DFT results

## Ta₈SbSe (#131)
DFT-r2SCAN results
shear modulus G: 91 GPa
E: 236 GPa